Calculated properties

When Ca3Au4Ge2 (C2/m) is calculated with DFT (PBEsol), the min. optical phonon freq. at Γ (imag. as negative) is 39.46 cm-1.

When a (0 1 0)-oriented LaYO₄ surface (Cm, No. 8) (4.0 Å thick film) is calculated with HISS, the computed energy gap is 5.27 eV.

We ran r2SCAN+rVV10 on Sc₆NiZn₅ (Cmmm, No. 65) and found that its density of electronic states g(E) within roughly 0.4 eV on either side of the Fermi level is 0.671 states/eV per atom.

When the V_P[0] defect (next to 1 B) in Ga₃Al₂B₃P₈ (P222, No. 16) (32-atom host supercell, chemical potentials taken from the elemental phases) is calculated with HSE06 hybrid DFT (remark: doubtful: it includes the strain energy of another functional's geometry), the E_form is 3.17 eV.

We ran DFT (PBEsol) on Ba₃FeC₄ (P1̄, No. 2) and found that its atomic volume is 20.0 Å³/atom.

When V5Sb4 (I4/m) is calculated with r2SCAN+D3(BJ)+SOC (remark: doubtful: it includes the strain energy of another functional's geometry), the formation energy per atom is -0.17 eV atom⁻¹.

We ran DFT (PBEsol) on the Ru_Rh defect (next to 12 Rh) in TaRh₇ (Fm3̄m, No. 225) (1 out of 28) and found that its energy of substitution is -0.12 eV.

We ran HSE03 on ScHfRhZn (F4̄3m, No. 216) and found that its density of electronic states g(E) within roughly 0.4 eV on either side of the Fermi level is 0.483 states/eV per atom.